Computed values

Compound & Space group & Case & Functional & Calculated band gap [eV] \\
\hline
Li$_{2}$RbSbBr$_{6}$ & R$\bar{3}$ & (0001) plane strained biaxially by +0.8% & DFT-HSE06 & 3.68 \\
Sc$_{6}$As$_{2}$PSe$_{3}$ & C2/m & - & HSE03 & 0.00 \\